We ran optB88-vdW//r2SCAN+rVV10 on the reaction N-H* + MoO2Cl2 → N-MoO2Cl* + HCl on aminated monoclinic HfO₂(001) with 3.8 × 10¹⁴ cm⁻² bridging NH₂ and 3.8 × 10¹⁴ cm⁻² bridging OH (1.06 nm² surface unit cell) (remark: not checked against measurements; the slab has a lower form) and found that its reaction energy to the adsorbed products, relative to the separated reactants is -1.01 eV, its overall reaction energy, separated reactants to separated products is -0.42 eV and its gaseous product desorption energy is 0.59 eV.
When the reaction Mo(CO)6 → Mo(CO)5* + CO* at a full inhibitor layer of thiophene (bound by thiophene → C4H3S* + ½ H2; 3.9 per nm²), less one molecule per cell, on TiN(100) (clean surface) (1.78 nm² surface unit cell) is calculated with rev-vdW-DF2//r2SCAN+rVV10 (remark: not checked against measurements; other bonds change too; the inhibitors move aside, over an unknown barrier), the reaction energy to the adsorbed products, relative to the separated reactants is -0.63 eV.